Calculated properties

VTiLa2O6 in P4/mmm, No. 123 / DFT-PBE / energy of formation: -3.06 eV/atom
In3PdEuMg in P2_1/m, No. 11 / PBE+U / energy of formation: -0.44 eV/atom
Ba2NCl in R-3m / DFT-PBE / energy of formation: -1.32 eV/atom
YSiGeTaO8 in I-4m2 / DFT-r2SCAN / energy of formation: -2.93 eV/atom